Calculated properties

wurtzite CdS in No. 186 was studied in MACE-MPA-0 (machine-learned potential) (remark: doubtful: it includes the strain energy of another functional's geometry), where its energy relative to zinc blende equals -3.58 meV atom⁻¹.